1. TaCrO4 (Cmmm, orthorhombic), -3% biaxial strain parallel to (001): PBE longest distance from Ta to its first shell of neighbours 2.011 Å, strain normal to the (001) plane 1.959 %
2. Na2TaNbO6 (R3), +2% biaxial strain in the (0001) plane: PBEsol (remark: doubtful) longest distance from Ta to its first shell of neighbours 2.059 Å
3. Ta2O5 (Pmmn), -1.5% uniaxial strain along [010]: PBE longest distance from Ta to its first shell of neighbours 2.192 Å, mean transverse strain 0.514 %
4. γ-TaNO, +3% biaxial strain parallel to (001): PBEsol longest distance from Ta to its first shell of neighbours 2.436 Å, strain normal to the (001) plane -1.505 %
5. TaNbW2 (P2/m), -1% uniaxial strain along [100]: PBEsol longest distance from Ta to its first shell of neighbours 2.783 Å, mean transverse strain 0.374 %
6. WTa2C3 (C2/m, monoclinic), +1.2% strain applied along the [010] axis: PBEsol longest distance from Ta to its first shell of neighbours 2.223 Å, mean transverse strain -0.329 %
7. VTaCN (Pmm2, orthorhombic): r2SCAN longest distance from Ta to its first shell of neighbours 2.241 Å
8. NbTa5 (P2/m, monoclinic), +2.4% strain applied along the [001] axis: PBEsol longest distance from Ta to its first shell of neighbours 3.357 Å, mean transverse strain -0.797 %
9. W2Ta (Fmmm, orthorhombic), +0.75% strain applied along the [010] axis: PBE longest distance from Ta to its first shell of neighbours 2.811 Å, mean transverse strain -0.240 %
10. NbTaO5 (Pmm2, orthorhombic), -3% strain applied along the [001] axis: PBE longest distance from Ta to its first shell of neighbours 2.236 Å, mean transverse strain 0.456 %
11. TaTi2SnSe8 (P2/m), at 2 GPa: r2SCAN+D3(BJ) longest distance from Ta to its first shell of neighbours 2.586 Å, change in volume -5.018 %
12. Ta3NbS8 (Pmm2), -0.5% biaxial strain in the (010) plane: PBE+D3(BJ) longest distance from Ta to its first shell of neighbours 2.470 Å, strain normal to the (010) plane 0.216 %
13. MoTaN2 (Imm2, orthorhombic), -2.4% strain applied along the [010] axis: PBEsol longest distance from Ta to its first shell of neighbours 2.189 Å, mean transverse strain 0.667 %
14. TaReS2Te2 (Imm2), +3% biaxial strain in the (010) plane: r2SCAN longest distance from Ta to its first shell of neighbours 2.402 Å, strain normal to the (010) plane -2.988 %
15. TaAlO4 (C2/m, monoclinic), -2% biaxial strain parallel to (001): PBEsol longest distance from Ta to its first shell of neighbours 2.290 Å, strain normal to the (001) plane 1.223 %
16. VTaP2 (C2, monoclinic), -1% biaxial strain parallel to (001): r2SCAN longest distance from Ta to its first shell of neighbours 2.559 Å, strain normal to the (001) plane 0.440 %
17. Al9NbTa2 (Fmmm, orthorhombic), +1.6% strain applied along the [001] axis: PBE longest distance from Ta to its first shell of neighbours 2.894 Å, mean transverse strain -0.213 %
18. AsTaO4 (Cmmm, orthorhombic), P = 1.5 GPa: PBEsol longest distance from Ta to its first shell of neighbours 2.018 Å, change in volume -0.881 %
19. TaSbO5 (Pm, monoclinic), -4.5% biaxial strain parallel to (001): PBEsol longest distance from Ta to its first shell of neighbours 2.197 Å, strain normal to the (001) plane 0.324 %
20. Co8IrTa2Ti (Cm, monoclinic), -1% biaxial strain parallel to (001): PBE longest distance from Ta to its first shell of neighbours 2.657 Å, strain normal to the (001) plane 0.541 %
21. TaNb5As2P4 (Imm2), +1% uniaxial strain along [001]: PBEsol longest distance from Ta to its first shell of neighbours 2.543 Å, mean transverse strain -0.261 %
22. TaYO4 (P2_1, monoclinic), -0.5% biaxial strain parallel to (010): PBE longest distance from Ta to its first shell of neighbours 2.181 Å, strain normal to the (010) plane 0.338 %
23. TiTaAl4 (Amm2), -1% biaxial strain in the (010) plane: PBE longest distance from Ta to its first shell of neighbours 3.034 Å, strain normal to the (010) plane 0.722 %
24. Co12Nb3Ta (Pmm2, orthorhombic), -1.2% strain applied along the [010] axis: PBEsol longest distance from Ta to its first shell of neighbours 2.575 Å, mean transverse strain 0.337 %
25. Ta3S4 (C2/m, monoclinic), -2% strain applied along the [100] axis: PBE longest distance from Ta to its first shell of neighbours 2.841 Å, mean transverse strain 0.595 %
26. Ta2HfC3 (Immm, orthorhombic), -1.5% biaxial strain parallel to (001): LDA longest distance from Ta to its first shell of neighbours 2.215 Å, strain normal to the (001) plane 0.875 %
27. Ti3TaSi4 (Pmmm, orthorhombic), -1.2% biaxial strain parallel to (100): LDA longest distance from Ta to its first shell of neighbours 2.823 Å, strain normal to the (100) plane 1.251 %
28. Lu2TaNbO8 (Immm): r2SCAN longest distance from Ta to its first shell of neighbours 2.037 Å
29. TaRe2Mo2P5 (Amm2), at 7.5 GPa: PBE longest distance from Ta to its first shell of neighbours 2.475 Å, change in volume -3.135 %
30. Mg2ScTa (Pmm2), -1% biaxial strain in the (001) plane: PBEsol longest distance from Ta to its first shell of neighbours 3.135 Å, strain normal to the (001) plane 1.326 %
31. TaMo3S8 (Pmm2), -2.4% uniaxial strain along [001]: r2SCAN+D3(BJ) longest distance from Ta to its first shell of neighbours 2.430 Å, mean transverse strain 0.474 %